{"formula": "cubic perovskite CsGeCl3", "xc": "r2SCAN+rVV10", "volume [Å³ per atom]": 28.7}